DFT results

| Crystal | Symmetry | System | Theory | Remark | Result |
|---|---|---|---|---|---|
| ScRu2Ge2 (scandium ruthenium germanide) | I4/mmm, No. 139 | Ge_i^{0}, 25-atom cell | LAK | - | mean density of states in a window of roughly ±0.4 eV centred on EF 0.423 states/eV per atom |
| YWO4 (yttrium tungsten oxide) | C2/c, No. 15 | (010) surface plane, 10.9 Å film | HSE06 | doubtful: it includes the strain energy of another functional's geometry | surface energy per unit area 0.6 J/m^2 |
| Ti-Ru-Ni-Al compound Ti2RuNi2Al5 | P4/mmm, No. 123 | (110) surface plane, 4.1 Å film | HSE06 | doubtful: it includes the strain energy of another functional's geometry | surface energy per unit area 1.9 J/m^2 |
| TlHgCl3 (thallium mercury chloride) | Pnma, No. 62 | (001) surface plane, 13.9 Å film | r²SCAN | - | surface energy per unit area 0.1 J/m^2 |
| Mg3PdAl3Ge2 | P-62m | (10-10) surface, 17.5 Å film | MS-PBEl | doubtful: it includes the strain energy of another functional's geometry | surface energy per unit area 0.9 J/m^2 |
| BiAlO3 (bismuth aluminum oxide) | P4mm, No. 99 | Sb_Bi, 1 in 8 | PBEsol | - | substitution energy 0.2 eV |
| SSeTe2Zn4 | Pmm2, No. 25 | Se_S^{0}, 32-atom cell, from the pure elements | LDA | doubtful: it includes the strain energy of another functional's geometry | E_form 0.3 eV |
| Pd-Pt-Au-Zn compound PdPt3Au2Zn2 | I4mm, No. 107 | - | HSE06 | - | mean density of states in a window of roughly ±0.4 eV centred on EF 0.274 states/eV per atom |